Calculated properties

CdMnO3 (I4/mcm); PET-OMat-S (machine-learned potential); highest zone-centre vibration of the computed cell: 626.3 cm⁻¹
antimony (Sb) (Pm-3m); PBE; highest zone-centre vibration of the computed cell: 76.57 cm⁻¹
iron(III) antimonate (FeSbO4) (Cmmm), +2.4% strain along [010], no Poisson relaxation; MACE-MPA-0 (machine-learned potential); highest zone-centre vibration of the computed cell: 636.8 cm⁻¹; energy relative to the unstrained cell: 4.734 meV/atom; uniaxial stress, positive in tension: 5.249 GPa
MnS2Zn (Cm), (001) in-plane biaxial strain of +1%; PBE; highest zone-centre vibration of the computed cell: 309.2 cm⁻¹; largest spin moment on one atom: 3.921 μB; energy relative to the unstrained cell: 1.397 meV/atom; mean in-plane stress, positive in tension: 1.079 GPa
TiNb2N3 (C2/c); PET-MAD-S 1.6 (machine-learned potential); highest zone-centre vibration of the computed cell: 572.5 cm⁻¹; energy relative to the C2/m order: 8.142 meV/atom
PbRuS4 (Cmmm); MACE-MPA-0 (machine-learned potential); highest zone-centre vibration of the computed cell: 340.1 cm⁻¹
ordered W0.5Mo0.5N (C2/c); PET-MAD-S 1.6 (machine-learned potential) (remark: doubtful: the cells may differ in a second way, such as a distortion that only some of them made, so their differences needn't come from the stated change); highest zone-centre vibration of the computed cell: 630.4 cm⁻¹; energy relative to the Cm order: 44.25 meV/atom
ordered MoSe1.5Te0.5 (P-6m2), 15% unlike-species pairs, P3m1 ordering; SevenNet-0+D3(BJ) (machine-learned potential); highest zone-centre vibration of the computed cell: 343.9 cm⁻¹; energy relative to the P3m1 order with 6% unlike pairs: 0.880 meV/atom
AgTaO3 (R-3c); PBEsol; highest zone-centre vibration of the computed cell: 903.7 cm⁻¹
Pb4Pt (Ccce); PET-OMat-S (machine-learned potential); highest zone-centre vibration of the computed cell: 105.0 cm⁻¹
O6Sn2Th (P-31m); r2SCAN; highest zone-centre vibration of the computed cell: 682.0 cm⁻¹
rock-salt ZnO (Fm-3m); PBE; highest zone-centre vibration of the computed cell: 483.9 cm⁻¹
tin(II) sulfide (SnS) (Pmn2_1); LDA (remark: doubtful); highest zone-centre vibration of the computed cell: 119.9 cm⁻¹
S4WZr (C2); MACE-MPA-0 (machine-learned potential); highest zone-centre vibration of the computed cell: 464.3 cm⁻¹; energy relative to the I-4 order: -19.73 meV/atom
MgMnTe2 (P-4m2), +1.2% uniaxial strain along [001]; PBE; highest zone-centre vibration of the computed cell: 251.8 cm⁻¹; largest spin moment on one atom: 4.171 μB; energy relative to the unstrained cell: 0.312 meV/atom; uniaxial stress, positive in tension: 0.259 GPa
alpha-MgCl2 (R-3m); r2SCAN+rVV10; highest zone-centre vibration of the computed cell: 361.8 cm⁻¹